DFT results

When the band of the Si-O stretch of OH bonded to Si (the lower in wavenumber of 2 such; 2 modes per cell) at the reacting site after the step O-Ru(C5H5)* + HCOOH → O-Ru(O2CH)* + CpH (earlier: RuCp2 binds at O-H and loses Cp as CpH) on α-cristobalite SiO2(101) with 4.9 single silanols per nm² (1.6 nm² cell) is calculated with rev-vdW-DF2 (remark: the product may have lower forms), the mean bond distance of the stretching bonds is 1.642 angstrom.